DFT results

WSnS4 in No. 51 (+0.5% axial strain in the [010] direction) was studied in PBE+D3(BJ), where its E_strain equals 0.275 meV per atom and its stress along the uniaxial loading direction (positive for tension) equals 0.673 GPa.
Within MACE-MPA-0 (machine-learned potential), anhydrite (calcium sulphate) in No. 63 (+1.6% axial strain in the [100] direction) is found to have an E_strain of 0.912 meV per atom and a stress along the uniaxial loading direction (positive for tension) of 1.338 GPa.
Within PBE+D3(BJ), Sn2S3Se in P3m1 (-1.5% biaxial strain in the (11-20) plane) is found to have an E_strain of 2.689 meV per atom and a mean in-plane stress σ∥ (positive = tensile) of -1.229 GPa.
Within GFN1-xTB (tight binding), 3R-tungsten disulphide in No. 160 (+2% (10-10) biaxial strain) is found to have an E_strain of 5.790 meV per atom and a mean in-plane stress σ∥ (positive = tensile) of 2.580 GPa.
Pb2TiSnO6 in No. 107 (+1.6% (001) biaxial strain) was studied in MACE-MPA-0 (machine-learned potential), where its E_strain equals 4.279 meV per atom and its mean in-plane stress σ∥ (positive = tensile) equals 3.220 GPa.
Within LAK, Ca3AsSb in No. 25 (+2% (001) biaxial strain) is found to have an E_strain of 6.248 meV per atom and a mean in-plane stress σ∥ (positive = tensile) of 1.282 GPa.
Within MACE-MPA-0+D3(BJ) (machine-learned potential), TiPBr in No. 156 (ε_biax = -1.5% in the (0001) plane, all other strains zero) is found to have an E_strain of 2.984 meV per atom and a mean in-plane stress σ∥ (positive = tensile) of -1.468 GPa.
Within PBEsol, Pb2ZrTiO6 in Pmm2 (-1% biaxial strain in the (001) plane) is found to have an E_strain of 1.447 meV per atom and a mean in-plane stress σ∥ (positive = tensile) of -1.615 GPa.
Within LDA, SnGeSi2O8 in No. 6 (+2% (010) biaxial strain) is found to have an E_strain of 9.494 meV per atom and a mean in-plane stress σ∥ (positive = tensile) of 8.096 GPa.
Within PET-OMat-S+D3(BJ) (machine-learned potential), Mo4SSe3Te4 in No. 156 (+0.8% (0001) biaxial strain) is found to have an E_strain of 1.637 meV per atom and a mean in-plane stress σ∥ (positive = tensile) of 1.476 GPa.
Within LDA, Hg3ZnTe4 in No. 115 (+2.4% (001) biaxial strain) is found to have an E_strain of 4.994 meV per atom and a mean in-plane stress σ∥ (positive = tensile) of 1.005 GPa.
wurtzite silicon carbide ([0001]–[1-100] shear strain: +1.12%) was studied in EDIP (force field), where its E_strain equals 0.578 meV per atom and its σ_shear equals 1.591 GPa.
WMo3Se8 in P-6m2 (+4.5% shear strain between [0001] and [11-20]) was studied in PBE+D3(BJ), where its E_strain equals 2.646 meV per atom and its σ_shear equals 0.894 GPa.
Within PET-OMat-S (machine-learned potential), VNbO4 in No. 65 (-1.6% (001) biaxial strain) is found to have an E_strain of 5.465 meV per atom and a mean in-plane stress σ∥ (positive = tensile) of -4.878 GPa.
Hf2Nb3C2N3 in No. 12 ([010]–[100] shear strain: +4.5%) was studied in PET-OMat-S (machine-learned potential), where its E_strain equals 14.25 meV per atom and its σ_shear equals 8.642 GPa.
Within rev-vdW-DF2, WMoSe4 in P-6m2 (-3.6% biaxial strain in the (0001) plane) is found to have an E_strain of 39.80 meV per atom and a mean in-plane stress σ∥ (positive = tensile) of -9.043 GPa.
A sheet of BiSbSeTe2 (uniaxial ε = -1.5% along the shortest lattice translation) was studied in PET-OMat-S (machine-learned potential), where its E_strain equals 1.113 meV per atom and its in-plane uniaxial stress (+ tensile, − compressive) equals -0.765 N/m.
CsVBr3 in No. 194 (+1.5% (0001) biaxial strain) was studied in PET-OMat-S+D3(BJ) (machine-learned potential), where its E_strain equals 1.463 meV per atom and its mean in-plane stress σ∥ (positive = tensile) equals 0.471 GPa.
Within PET-MAD-S 1.6 (machine-learned potential), HfTa2NbC4 in No. 139 (+2.25% (110) biaxial strain) is found to have an E_strain of 17.53 meV per atom and a mean in-plane stress σ∥ (positive = tensile) of 10.67 GPa.
Within MACE-MPA-0 (machine-learned potential), GeSi3 in No. 6 (ε_biax = -4.5% in the (001) plane, all other strains zero) is found to have an E_strain of 61.98 meV per atom and a mean in-plane stress σ∥ (positive = tensile) of -11.64 GPa.
TiTa2Nb2Ru5 in P4/mmm (-1.5% biaxial strain in the (001) plane) was studied in PET-MAD-S 1.6 (machine-learned potential), where its E_strain equals 2.145 meV per atom and its mean in-plane stress σ∥ (positive = tensile) equals -1.250 GPa.
TaCrN2 in No. 123 (+4.5% (001) biaxial strain) was studied in SevenNet-l3i5 (machine-learned potential), where its E_strain equals 51.30 meV per atom and its mean in-plane stress σ∥ (positive = tensile) equals 17.29 GPa.
HgZnS2 in No. 8 (+3% axial strain in the [010] direction) was studied in MACE-MPA-0+D3(BJ) (machine-learned potential), where its E_strain equals 3.227 meV per atom and its stress along the uniaxial loading direction (positive for tension) equals 1.518 GPa.
Pb5Se3Te2 in No. 12 (-0.8% (0001) biaxial strain) was studied in GFN1-xTB (tight binding), where its E_strain equals 0.955 meV per atom and its mean in-plane stress σ∥ (positive = tensile) equals -0.676 GPa.